Simulation summary

At the HSE06 on r2SCAN geometries level, a Ga atom (neighbours O at 1.78, 1.79, 1.83 and 1.93 Å; nearest metal In at 3.02 Å; 2.43 Å from the defect) at interstitial H (charge +1; as a hydroxyl; nearest metals Ga at 2.2 Å, Ga at 2.4 Å, Ga at 2.7 Å, Ga at 2.7 Å and Ga at 2.8 Å) in non-crystalline In-Ga oxide of metal composition In:Ga = 1:2 (remark: such values missed their lab check; a learned potential made the glass; includes a lasting rearrangement of the glass) shows a ⁷¹Ga C_Q of 30.8 MHz and a η (EFG) of 0.17. According to HSE06 ΔSCF on r2SCAN+rVV10 geometries, a C atom (bonded to 2 H, C and S) of intact adsorbed EtSH on bare non-crystalline Al₂O₃ (coverage 0.90 per nm²) (remark: not checked against measurements; one small patch, and a learned potential made the glass; at best metastable, as a reacted form is lower) has a C 1s CLS relative to C bonded to 2 H, C and S in gas-phase ethanethiol of 0.37 eV. At the DD-r2SCAN level, the La(Ca)-v(F) complex in fluorite CaF₂ (in its lowest form at each charge) (remark: not checked against measurements) shows a relaxation volume of the defect with charge -1, electron chemical potential at the VBM of 18.9 Å³ and an Ω_rel for q = -1 with EF at the conduction-band minimum of 7.5 Å³. At the DFT-HSE06 level, the S(O) defect in ZrHfO₄ [No. 7] (on the O site with 2 Hf + 1 Zr neighbours at a mean 2.11 Å, net spin 1 μB at charge +3 and 0 μB at charge +2, in a metastable form at charge +2) (remark: one charge is never the lowest (negative U); the carrier changes its orbital on the way; such barriers missed their lab check, and real ones can be far lower) shows a Marcus barrier height for electron trapping at the defect with charge +3 of 1.97 eV. According to HSE06//r2SCAN+rVV10, the reaction N(surface) + 3/2 F2(g) → 3 F(surface) + 1/2 N2(g) on initially bare GaN(10-10), after replacing 3.0 N per nm² by 3 F each (0.99 nm² cell) (remark: not checked against measurements) has a ΔEr averaged over coverage from 0 to this value of -10.94 eV. At the optB88-vdW//rev-vdW-DF2 level, the reaction Cu(hfac)(cod)* → Cu(cyclo[CH2CH2CHCHCH2CHCHCH])(hfac)* + H* on Al-terminated θ-CuAl2(001) precovered with 3.8 C2H5 per nm² (1.83 nm² cell, cod: 1,5-cyclooctadiene, hfac: hexafluoroacetylacetonate) (remark: the same calculation in rev-vdW-DF2 missed its lab check on clean surfaces' barriers; the layer rearranges into a higher form than its reference, and a lower one may exist; an adsorbed state may be short-lived; it may split as it lands; the surface itself rearranges) shows an activation barrier relative to the adsorbed reactant of 1.32 eV. According to RPBE, diffusion of the interstitial H along the Σ11 (113)[1-10] symmetric tilt grain boundary in L12 Al3Sc (remark: not checked against measurements) has a ΔE_seg (reference: same defect in bulk Al₃Sc, negative = segregation favored) of -0.73 eV. According to rev-vdW-DF2, an ordered monolayer of the thiol C12H23F3S (R-SH → RS* + ½ H2, R = 12,12,12-trifluorododecyl) on Ag(111) (clean surface) (remark: this kind of calculation missed its lab check; without the metal adatoms that real thiolates bind) has an energetically most favorable coverage on a per-molecule basis (out of 3.47, 3.97 and 4.63) of 3.47 molecules/nm². According to r2SCAN+rVV10, the band of the O-H stretch of weakly hydrogen-bonded OH bonded to Si (the lower in wavenumber of 2 such; 3 modes per cell) at the reacting site before the step O-H* + Si(nPr)(OMe)3 → O-Si(OMe)3* + C3H8 on hydroxylated α-cristobalite SiO₂(101) (single silanols, 4.9 OH/nm²) (1.6 nm² cell) (remark: not checked against measurements) has an integrated IR absorption intensity per cell, polarised along the surface normal of 52 km/mol. According to r2SCAN-D4//ωB97X-D3(BJ), the gas-phase oxidative addition Rh(C2H4)2(acac) + HI → RhH(C2H4)2(acac)I (acac: acetylacetonate) (remark: the same calculation in ωB97M-V missed its lab check on activation energies; part of the path wasn't followed, so the barrier may be higher) has a H(TS) − H(separated reactants) at 298 K on the singlet (S = 0) surface of -16.2 kJ/mol. According to PW6B95-D3(BJ) on a saddle from the learned potential OrbMol-v2, the homogeneous gas-phase silylation step ZrF₄ + Si₂Cl₆ → Zr(SiCl₃)F₃ + SiCl₃F (remark: not checked against measurements; DFT didn't confirm this saddle) has an electronic energy of the singlet transition state relative to the separated reactants of 139.5 kJ/mol. According to r2SCAN on r2SCAN+rVV10 geometries, Lu substituting for Hf at the 180° domain wall on (010) in ferroelectric orthorhombic (Pca2_1) Hf₀.₅Zr₀.₅O₂ (with the tetragonal pattern reversed and the polar layers in register, which is locally Pbca, cations ordered in planes that alternate along c, charge -1, defect at (0, 0, 0) of the non-polar parent's cell, one defect per 53 Å² of wall) (remark: not checked against measurements; uncorrected for its images' field, which can attract the wall) has a defect–domain-wall binding energy (positive = attractive) of 0.038 eV and an absolute difference in defect energy between the two domains of 0.000 eV. According to LAK with a full core hole on r2SCAN geometries, an O atom (neighbours Ga at 1.86 Å (which has 4 O), Ga at 1.88 Å (4 O), Zn at 2.08 Å (4 O)) in amorphous In-Ga-Zn oxide (In:Ga:Zn = 1:2:1) (defect-free, quenched sample 5, rearranged to a lower form, 1 eV broadening, energy scale calibrated to ZnO's measured peak) (remark: not checked against measurements; a learned potential made the glass) has a peak absorption cross section at the oxygen K edge (1st peak out of 2) of 1.25 Mb and an O K-edge XAS intensity at the top of peak 2 of 2 (as a cross section) of 0.69 Mb. At the HISS level, a Ge dangling bond (backed by two Ge and one Si) with added Cl near the interface of SiO2 on relaxed Si0.25Ge0.75(001) (0.5 Å into the Si0.25Ge0.75 from interface 2) (remark: one site in one model; the site was built around H, so may be tight; a lower structure may be missing; not checked against measurements) shows a reaction energy ΔE of passivation by atom exchange with Cl₂ molecules, for a Fermi level in the middle of the Si₀.₂₅Ge₀.₇₅ band gap (ΔE < 0 if exothermic) of -2.17 eV and a ΔE_pass for HCl → 1/2 H₂ passivation (exothermic < 0), EF at midgap of Si₀.₂₅Ge₀.₇₅ of -1.15 eV. According to transition-state theory on r2SCAN+rVV10 with PBEsol's prefactor, one Ru adatom on the Rh(111) surface biaxially compressed by 3% (remark: not checked against measurements; the slab's magnetism may be an artefact) has an adatom hop rate per path along the easy diffusion direction at 25 °C of 1.9e+10 s⁻¹ and an adatom hop rate per path along the easy diffusion direction at 100 °C of 4.8e+10 s⁻¹. At the r2SCAN on HSE06 geometries level, the N(C)-S(C) complex in diamond (C) (charge +2, spin 1/2, about C3v symmetry, nucleus: N with 3 C at 1.49 Å and 1 S at 1.98 Å, part of the defect and with the most spin) shows a ¹⁴N quadrupole coupling constant e²qQ/h of -2.54 MHz and a spin-up minus spin-down electron count in the atom's Voronoi cell of 0.445 electrons. According to HSE06 on r2SCAN geometries, an O atom (bonded to 3 In and 1 Zn; 2.50 Å from the defect) at an O vacancy (charge 0; the missing O was bonded to 2 In and 2 Zn; nearest metals Zn at 1.6 Å, Zn at 1.8 Å, In at 1.8 Å, In at 2.5 Å and Zn at 3.7 Å) in amorphous mixed oxide of indium, gallium and zinc in the atomic proportions 3:1:1 (remark: such values missed their lab check; a learned potential made the glass) has a ¹⁷O quadrupole coupling C_Q (eQV_zz/h) of -2.54 MHz. At the DFT-r2SCAN level, an In atom (bonded to 5 O; 2.91 Å from the defect) at interstitial H (charge +1; as a hydroxyl; nearest metals Ga at 2.5 Å, In at 2.5 Å, Ga at 2.8 Å, Zn at 2.9 Å and In at 2.9 Å) in amorphous mixed oxide of indium, gallium and zinc in the atomic proportions 2:1:3 (remark: not checked against measurements; a learned potential made the glass; without the cell's charged background, about 0.2 eV higher per unit of positive charge; with the core hole its sign may differ) shows an initial-state In 1s binding energy relative to the average for indium in the defect-free film of 0.21 eV and an initial-state contribution to the In 1s binding energy shift, referenced to the same atom with no defect present of 0.30 eV. According to r2SCAN+rVV10, the ligand transfer F* + SiHCl3 → Cl* + SiHFCl2, which hands Cl to a top Zn atom (originally bonded to 4 F and 1 O) on fluorinated wz-ZnO(10-10), 11.9 F nm⁻² (1.34 nm² cell) (remark: not checked against measurements; the by-product is still bonded; the surface is metastable, as it has a lower form) has an E(adsorbed products) − E(separated reactants) of -0.37 eV. At the transition-state theory on HSE06-D3(BJ)//r2SCAN+rVV10 level, the etch step F2(g) → F (on a further Ge) + F (on a further Si), with the surface's Si-Ge and Ge-F parted, and Ge-F formed (the first reaction of F2 near the Si-Si back bond of (*Si)SiF3; once the site has reacted with 2 F2) on Si₀.₅Ge₀.₅(100)-(2×1) slab with every dimer atom bonded to a single F (near the site: one Si atom starts bonded to Si at 2.34, Si at 2.36, Si at 2.38, Ge at 2.40 Å, 1.22 nm² cell) (remark: r2SCAN+rVV10 missed its lab check on barriers; another bond may react more easily; one random arrangement of the alloy; the saddle may be that of another motion) shows a log10 r (r in s⁻¹ per free site) from the gas phase at 1 Torr, 25 °C of 1.7, a log10 r (r in s⁻¹ per free site) from the gas phase at 1 Torr, 250 °C of 2.3 and a log10 r (r in s⁻¹ per free site) from the gas phase at 1 Torr, 600 °C of 2.8. At the level of a mean-field microkinetic model on RPBE//rev-vdW-DF2 (worse than guessing on published processes), thermal ALD of Ni2Al3 on Al-terminated Ni2Al3(10-11) from Ni(iPr-dad)2, then Al(CH3)3, then H2 (doses: 10 Pa for 2 s then 100 Pa for 10 s then 100 Pa for 10 s, with 5 s purges, iPr-dad: 1,4-diisopropyl-1,4-diazabutadiene) (remark: this model missed its lab check; the precursor already loosens a ligand as it lands; the model has no sink for the precursor's carbon, so any that stays limits growth; saturation is unsure, as dense layers rebuild the surface; no growth of Ni2Al3, with solid C favoured; that may be false, as this functional puts deposition too far uphill; the co-reactant alone keeps depositing its own metal) shows a net growth per cycle of aluminum at a deposition temperature of 300 °C of 0.025 atoms/nm² and a net growth per cycle of nickel at a deposition temperature of 300 °C of 0.00 atoms/nm². According to r2SCAN+rVV10, CF4 adsorbed on fluorinated bixbyite In2O3(111), with 3.4 bridging F per nm² (coverage 0.56 per nm², intact) has a shortest nonbonded distance from F of the adsorbed species to In of the substrate surface of 2.86 Å and a largest adsorption-induced change in C-F bond length of -0.017 Å. According to r2SCAN+rVV10, the band of the umbrella of CH3 bonded to N (mixed with the antisymmetric deformation of CH3 bonded to Si; 2 modes per cell) at the reacting site after the step SiMe3(NMe2) → SiMe3* + NMe2* on clean GaAs(110) (1.4 nm² cell) (remark: not checked against measurements; the product may have lower forms) has an integrated IR absorption intensity per cell, polarised along the surface normal of 2.9 km/mol. According to DFT-HSE06, a vacant Si site near the interface of SiO₂ on 4H-SiC(11-20) (3.8 Å into the 4H-SiC from interface 1, at a site bonded to 4 C) (remark: one site in one model; shallow levels aren't counted; the defect moves or rebonds away from this site) has a thermodynamically stable charge state with EF at the 4H-SiC valence band maximum of 2 e and an equilibrium charge state at EF = EC in 4H-SiC of -3 e. According to r2SCAN ΔSCF on r2SCAN+rVV10 geometries, a C atom (in C4H13N2OTi; bonded to 3 H and N; C-N 1.44 Å; one of 2 alike) of the adsorbed product of the step O-Ti(NMe2)3* + H2O → O-Ti(NMe2)2(OH)* + HNMe2 (earlier: Ti(NMe2)4 binds at O-H and loses NMe2 as HNMe2) on amorphous Ta₂O₅ with a surface OH density of 4.7 nm⁻² (coverage 0.79 per nm²) (remark: its lab check passed, but had no case like this; one small patch, and a learned potential made the glass; the surface is metastable, as it has a lower form; the product may have lower forms) has a C 1s core-level binding energy (CLBE, from the surface's pre-adsorption vacuum level, aligned to one measured peak) of 290.57 eV. At the PBE0-D3(BJ)/SMD//B3LYP-D4 level, the breaking of the W-O bond in a cluster model of WO₃, WO₂(OH)-OWO₂OH, on reaction with HF in the aqueous phase (1 further explicit water, etchant at 1 mol/L, a path on which the metal first binds the new group) (remark: this method missed its lab check; the vibrations don't confirm a saddle; includes the metal's uptake of water; the metal may hold too few waters; forms with a further bridge, which can be much lower, were left out) shows a relative free energy of TS2 at 25 °C (W-O cleavage, separated reactants taken as zero) of 22.6 kJ/mol. According to DFT-PBEsol, the band of the symmetric N-H stretch of NH2 bonded to Si (the lower in wavenumber of 2 such; one mode per cell) at the reacting site after the step N-H* + SiMe3(NMe2) → N-SiMe3* + HNMe2 on amorphous Si3N4 with 4.3 NH2 and 4.3 NH per nm² (1.2 nm² cell) (remark: not checked against measurements; one small patch, and a learned potential made the glass; the product may have lower forms) has an integrated IR absorption intensity per cell, polarised along the surface normal of 1.4 km/mol. According to optB88-vdW//rev-vdW-DF2, the reaction SiN(C(CH3)(NCH3))(CH3)* → Me-amd* + Si* on Ni/Si-terminated NiSi(010) (axes b < a < c) (Me-amd: N,N'-dimethylacetamidinate) (remark: not checked against measurements) has a reaction energy for separately adsorbed reactants and products of -0.43 eV. At the r2SCAN with a full core hole level, an O atom (neighbours In at 2.09 Å (which has 5 O), In at 2.11 Å (6 O), In at 2.28 Å (6 O), In at 2.46 Å (6 O)) in non-crystalline In-Ga oxide of metal composition In:Ga = 2:1 (defect-free, quenched sample 6, 1 eV broadening, energy scale calibrated to ZnO's measured peak) (remark: not checked against measurements; a learned potential made the glass) shows a peak absorption cross section at the oxygen K edge (1st peak out of 4) of 1.20 Mb, an O K-edge XAS intensity at the top of peak 2 of 4 (as a cross section) of 0.66 Mb, an O K-edge XAS peak height (absolute cross section, 3rd of 4 peaks) of 0.68 Mb and a σ_peak (O K-edge, peak 4 of 4) of 0.46 Mb. At the RPBE//rev-vdW-DF2 level, the reaction Hf(NH3)(Cp)* → Hf(NH2)(Cp)* + H* on Hf/N-terminated HfN(100) (remark: the barrier may be too low, as DFT didn't follow the whole path) shows an activation barrier relative to the adsorbed reactant of 0.41 eV. According to r2SCAN+rVV10, the reaction CH3* + H* → CH4(g) (recombinative desorption) at two bonded surface atoms (Ga-CH3 and Sb-H) on otherwise clean (110)-oriented GaAs surface (1.35 nm² cell) has a zero-point energy difference between transition state and initial state of -0.05 eV and a change in zero-point energy on reaction to the separated products of 0.06 eV. According to ωB97X-D3(BJ), the product complex of the gas-phase silylation Hf(N(CH3)2)3Cp + SiH4 → Hf(N(CH3)2)2(SiH3)Cp + HN(CH3)2 (singlet) has a distance between the H and N atoms that become bonded in the reaction of 1.02 Å and a Mayer bond order for the hydrogen–nitrogen bond established in the course of the reaction of 0.93.